Calculations on an O atom (bonded to 4 In at 2.08 to 2.29 Å) in amorphous InGaZnO_x (In/Ga/Zn molar ratio 10/1/1) (pristine structure from quench run 1) with LAK on r²SCAN geometries (remark: such values missed their lab check; a learned potential made the glass) yield a C_Q (e²qQ/h) of ¹⁷O of -1.97 MHz.

With r²SCAN+rVV10, we obtain for NH$_3$/h-BN (single molecule, free-standing monolayer, vacancy of one N and its three neighbours, 6 rim atoms replaced by O) (at the penetration transition state) a 7th highest harmonic wavenumber of the guest species (membrane atoms fixed) of 472 cm^-1, a 8th highest harmonic wavenumber of the guest species (membrane atoms fixed) of 460 cm^-1, a 9th highest harmonic wavenumber of the guest species (membrane atoms fixed) of 409 cm^-1, a 10th highest harmonic wavenumber of the guest species (membrane atoms fixed) of 327 cm^-1, a 11th highest harmonic wavenumber of the guest species (membrane atoms fixed) of 317 cm^-1 and an imaginary wavenumber along the reaction path (frozen sheet) of 165 cm^-1.

Calculations on As in place of one Si atom 3.4 Å below the Si/Ti-terminated TiSi(210) surface (axes b < c < a) with r²SCAN+rVV10 on rescaled rev-vdW-DF2 geometries (remark: the same calculation in rev-vdW-DF2 missed its lab check on pure metals) yield a substitutional impurity formation energy (μ_As set by gaseous AsH$_3$ minus 3/2 H$_2$, μ_Si by bulk solid Si) of -0.44 eV and an energy of the impurity at this site relative to the same kind of site 5.0 Å deep (negative means more stable here) of -0.01 eV.

Calculations on an inhibitor layer of methanethiol (bound by MeSH + OH* → CH3S* + H2O) on a-Al$_2$O$_3$ with an OH site density of 7.2 sites/nm² (1.11 nm² supercell) with optB88-vdW//r²SCAN+rVV10 (remark: r2SCAN+rVV10 missed its lab check on layers' densities and losses; one patch of a glass that a learned potential made; the full layer is unfavourable at 200 °C and 100 Pa; the slab has a lower form) yield a stepwise reaction energy per added molecule for a coverage increase from 3.6 to 4.5 molecules/nm² of 0.29 eV and a stepwise reaction energy per added molecule for a coverage increase from 4.5 to 5.4 molecules/nm² of 0.65 eV.

With scalar-relativistic MP2, we obtain for an isolated pair of neutral Rb and Cd atoms (lowest electronic state found, head-on collision, by centre-of-mass energy) (remark: not checked against measurements) a closest-approach distance at 1 eV of 2.692 Å, a closest-approach distance at 3 eV of 2.290 Å, a closest-approach distance at 10 eV of 1.846 Å, a closest-approach distance at 30 eV of 1.501 Å, a closest-approach distance at 100 eV of 1.176 Å and a closest-approach distance at 300 eV of 0.923 Å.

With r2SCAN, we obtain for antipolar orthorhombic (Pbca) Hf0.5Zr0.5O2 with Al on 6.25% of the cation sites, Ce on 3.12% of the cation sites and compensating vacancies on 1.56% of the O sites (stress-free, one quasi-random Zr15Hf14Al2CeO63 cell) (remark: not checked against measurements) a ΔE vs. Pca2_1 of -4.3 meV per formula unit.

With ωB97M-V//ωB97X-D3(BJ), we obtain for the gas-phase dissociative electron attachment e⁻ + In(OMe) → In + OCH3⁻ (remark: not checked against measurements) a thermochemical onset at 0 K of 1.89 eV.

With rev-vdW-DF2//r²SCAN+rVV10, we obtain for the reaction Si2H6(g) → Si2H5* + H* (dissociative adsorption) at the two atoms of one dimer (bare Ge and bare Ge) on otherwise Cl-covered Ge(001)-2×1 (2.56 nm² cell) (remark: not checked against measurements) a reactant adsorption energy (negative if bound) of -0.86 eV and a reaction energy with the separated reactants as the zero of energy, to the product of -1.39 eV.

With B3LYP-D4/C-PCM, we obtain for the fourth transition state in the aqueous cleavage of the Si-N bond of Si(NH2)(OH)2-NH2 (a cluster model of silicon nitride) by water (3 further explicit waters, in pure water, associative path; at this point: Si-N breaks) a d(Si–N) for the bond to the leaving group of 2.511 Å and an absolute value of the imaginary frequency of 148 cm^-1.

With PBE0-D3(BJ)//ωB97X-D3(BJ), we obtain for the gas-phase reaction Al(CH3)3 + cyclo[OSiH2OSiH2OSiH2OSiH2] → Al(OSiH2OSiH2OSiH2OSiH2CH3)(CH3)2 (second reactant: a molecular model of a siloxane ring of four Si; surface modeled: silica) (remark: not checked against measurements; the new group bends back onto the metal, which a surface may not allow) an enthalpy of reaction at 298 K of -124.3 kJ mol⁻¹.

Calculations on the surface reaction CH$_3$C(C)C(CH)CH$_3$(ads) + O(ads) → CH$_3$C(C)C(C)CH$_3$(ads) + OH(ads) on Ru(10$\bar{1}$1) with rev-vdW-DF2 (remark: not checked against measurements) yield a ΔE$_{rxn}$ (species adsorbed separately) of 0.07 eV.

Calculations on Mo(111): cyclo[CCH(O)CHCHCHCH]* → cyclo[CCH(O)CCHCHCH]* + H* with r²SCAN+rVV10//rev-vdW-DF2 (remark: the same calculation in rev-vdW-DF2 missed its lab check) yield an E$_{TS}$ − E$_{IS}$, with the adsorbed reactant as initial state of 0.93 eV.